First-principles data

Crystal & Symmetry & Case & Theory & Mean density of states in a window of roughly ±0.4 eV centred on E$_{F}$ [states/eV per atom] \\
\hline
Ti$_{6}$CN$_{5}$ & P$\bar{1}$ & v$_{N}^{0}$ defect (site 3 of 3), 24-atom supercell & GGA-PBEsol & 0.378 \\
Hf$_{2}$ZrAl & Pmm2 & - & r²SCAN & 0.854 \\
Sr$_{2}$TiTaO$_{6}$ & P4/mmm & - & GGA-PBEsol & 0.204 \\
SiC & C2 & - & GGA-PBEsol & 0.196 \\